PET-OMat-S (machine-learned potential) run on In4Sn [C2/m], ε_biax = +1.5% in the (001) plane finished: strain energy per atom = 1.425 meV per atom, average in-plane stress (σxx + σyy)/2 (tensile > 0) = 0.565 GPa
OFR2 run on CsK2TlCl4 [P2/m], ε_biax = +0.8% in the (001) plane finished: strain energy per atom = 0.278 meV per atom, average in-plane stress (σxx + σyy)/2 (tensile > 0) = 0.167 GPa
r²SCAN+SOC run on MgCd7SSe7 [P3m1], -1.5% biaxial strain in the (0001) plane finished: strain energy per atom = 3.360 meV per atom, average in-plane stress (σxx + σyy)/2 (tensile > 0) = -1.291 GPa
BEEF-vdW run on CsCl-type RhIn [Pm-3m], -2% biaxial strain in the (001) plane (remark: doubtful) finished: strain energy per atom = -2.966 meV per atom
vdW-DF3-opt2 run on Al6P2AsSb3 [P3m1], ε_biax = +1.5% in the (11-20) plane finished: strain energy per atom = 4.538 meV per atom, average in-plane stress (σxx + σyy)/2 (tensile > 0) = 1.909 GPa
r2SCAN run on Ga3PAs2 [I-4m2], ε_biax = +1.2% in the (001) plane finished: strain energy per atom = 2.379 meV per atom, average in-plane stress (σxx + σyy)/2 (tensile > 0) = 1.530 GPa
r2SCAN run on magnesium cyanamide [P63/mmc], +6.75% [1-100]/[0001] shear strain finished: strain energy per atom = 1.091 meV per atom, shear stress component = 0.655 GPa
r²SCAN+D3(BJ)-ATM run on ordered Cd0.5Mg0.5S [Pmn21], +1.2% [001] uniaxial strain finished: strain energy per atom = 0.310 meV per atom, uniaxial stress (tension positive) = 0.358 GPa
PBEsol+D3(BJ) run on ordered Cd0.75Hg0.25Te [R3m], +1.5% [1-100] uniaxial strain finished: strain energy per atom = 0.822 meV per atom, uniaxial stress (tension positive) = 0.554 GPa
r²SCAN+rVV10 run on Pb5SnTe6 [C2/m], +0.75% biaxial strain in the (100) plane finished: strain energy per atom = 0.760 meV per atom, average in-plane stress (σxx + σyy)/2 (tensile > 0) = 0.475 GPa
r2SCAN run on AlBP2 [Pmn21], +2.4% strain along the [001] axis, no transverse cell relaxation finished: strain energy per atom = 6.418 meV per atom, uniaxial stress (tension positive) = 5.447 GPa
r2SCAN run on Rb2ZrClI3Br2 [Cm], +3% [001] uniaxial strain finished: strain energy per atom = 1.632 meV per atom, uniaxial stress (tension positive) = 0.414 GPa
r2SCAN run on HfZrNiS4 [Cm], +2% biaxial strain in the (001) plane finished: strain energy per atom = 7.928 meV per atom, average in-plane stress (σxx + σyy)/2 (tensile > 0) = 3.194 GPa
PBEsol run on CdZn3S3Te [Cm], +3% [100] uniaxial strain finished: strain energy per atom = 4.255 meV per atom, uniaxial stress (tension positive) = 2.035 GPa
PBEsol run on rhombohedral double perovskite Ba2BiSbO6, ε_biax = +2% in the (0001) plane, all other strains zero finished: strain energy per atom = 11.24 meV per atom, average in-plane stress (σxx + σyy)/2 (tensile > 0) = 5.506 GPa
PET-OMat-S (machine-learned potential) run on ordered PbS0.8Te0.2 [R-3m], ε_biax = +2% in the (11-20) plane, all other strains zero finished: strain energy per atom = 7.623 meV per atom, average in-plane stress (σxx + σyy)/2 (tensile > 0) = 2.050 GPa
rVV10 run on SeO2 [Pmc21], +3% uniaxial strain along [010], other dimensions held finished: strain energy per atom = 1.605 meV per atom, uniaxial stress (tension positive) = 1.115 GPa
SCAN+rVV10 run on AgAlTe2 [Pmn21], -0.8% biaxial strain in the (100) plane finished: strain energy per atom = 1.268 meV per atom, average in-plane stress (σxx + σyy)/2 (tensile > 0) = -0.570 GPa
MS1 run on Mg3BN3 [P4/mmm], -2.4% uniaxial strain along [110] finished: strain energy per atom = 3.093 meV per atom, uniaxial stress (tension positive) = -3.789 GPa
r2SCAN run on BaSr5SSe3Te2 [Cm], -2.4% [100] uniaxial strain finished: strain energy per atom = 5.091 meV per atom, uniaxial stress (tension positive) = -2.082 GPa
PBEsol run on anti-Ruddlesden–Popper Ca4Bi2O, +4.5% [100]/[001] shear strain finished: strain energy per atom = 3.970 meV per atom, shear stress component = 1.095 GPa
MS1 run on Ruddlesden-Popper barium orthostannate [I4/mmm], +1.5% [100] uniaxial strain finished: strain energy per atom = 1.500 meV per atom, uniaxial stress (tension positive) = 2.253 GPa
PBEsol run on Cd2SeTe [R3m], +2% uniaxial strain along [0001] finished: strain energy per atom = 2.105 meV per atom, uniaxial stress (tension positive) = 1.107 GPa
LDA run on Rb2ZnGeSe4 [I-42m], ε_biax = -2% in the (100) plane finished: strain energy per atom = 4.970 meV per atom, average in-plane stress (σxx + σyy)/2 (tensile > 0) = -1.539 GPa
PBEsol run on GaAlBP3 [P3m1], +1.5% biaxial strain in the (0001) plane finished: strain energy per atom = 4.772 meV per atom, average in-plane stress (σxx + σyy)/2 (tensile > 0) = 2.904 GPa
PET-MAD-S 1.6 (machine-learned potential) run on Ti2TaMoNb2C6 [C2], ε_biax = -1.5% in the (001) plane finished: strain energy per atom = 6.697 meV per atom, average in-plane stress (σxx + σyy)/2 (tensile > 0) = -6.892 GPa
PET-OMAD-S (machine-learned potential) run on V4FeW3 [Im-3m], +3.6% shear strain between [110] and [001] finished: strain energy per atom = 4.070 meV per atom, shear stress component = 2.697 GPa
MS-PBEl run on Si4C3Ge [P-43m], -1.5% biaxial strain in the (001) plane finished: strain energy per atom = 5.599 meV per atom, average in-plane stress (σxx + σyy)/2 (tensile > 0) = -4.665 GPa
MEAM (force field) run on Co2Fe3 [C2/m], ε_biax = -1.2% in the (001) plane finished: strain energy per atom = 4.319 meV per atom, average in-plane stress (σxx + σyy)/2 (tensile > 0) = -5.128 GPa
PBEsol run on AlBNAs [R3m], ε_biax = -2% in the (11-20) plane finished: strain energy per atom = 11.98 meV per atom, average in-plane stress (σxx + σyy)/2 (tensile > 0) = -7.825 GPa
PBEsol run on TaMnIrAl [F-43m], +1.5% uniaxial strain along [111] finished: strain energy per atom = 3.160 meV per atom, uniaxial stress (tension positive) = 4.846 GPa
PBEsol run on CuBC4N4 [P-43m], -1.5% uniaxial strain along [001] finished: strain energy per atom = 0.155 meV per atom, uniaxial stress (tension positive) = -0.210 GPa